Simulation summary

[DFT-PBE] fluorite-type PtIn2: mass density = 10.38 g/cm3, energy relative to competing phases = -36 meV/atom, cohesive energy of the solid = 3.86 eV/atom, total DOS at the Fermi energy = 0.41 per eV per atom [expt.: density = 10.94 g/cm³ (damiaoite, given as specific gravity)]
[r²SCAN+rVV10] tetragonal barium magnesium silicide (BaMgSi) [#129]: mass density = 3.75 g/cm3, energy relative to competing phases = -94 meV/atom, cohesive energy of the solid = 3.44 eV/atom, total DOS at the Fermi energy = 0.09 per eV per atom [expt.: density = 3.76 g/cm³ (anti-PbFCl type, from cell volume, X-ray)]
[DFT-PBE] tetragonal barium calcium lanthanum silicide (Ba3Ca2LaSi3) [#129]: mass density = 3.88 g/cm3, energy relative to competing phases = 45 meV/atom, cohesive energy of the solid = 3.46 eV/atom, total DOS at the Fermi energy = 0.47 per eV per atom
[DFT-r2SCAN] calcite-type cadmium carbonate: mass density = 4.98 g/cm3, energy relative to competing phases = -186 meV/atom, cohesive energy of the solid = 4.95 eV/atom [expt.: density = 5.03 g/cm³ (otavite, calculated from X-ray cell)]
[r²SCAN+D4] tetragonal thorium zirconium iridium antimonide (ThZrIr2Sb2) [#122]: mass density = 11.37 g/cm3, energy relative to competing phases = 42 meV/atom
[DFT-r2SCAN] tetragonal neptunium copper silicide (NpCu6Si2) [#123]: mass density = 8.92 g/cm3, cohesive energy of the solid = 4.35 eV/atom
[DFT-r2SCAN] orthorhombic nickel disulfide [#58]: mass density = 4.35 g/cm3, energy relative to competing phases = 8 meV/atom, cohesive energy of the solid = 3.94 eV/atom [expt.: NiS2 (vaesite, pyrite type, Pa-3): density = 4.45 g/cm³ (X-ray density from cell)]
[DFT-r2SCAN] KNaO [Cm]: mass density = 2.53 g/cm3, cohesive energy of the solid = 2.80 eV/atom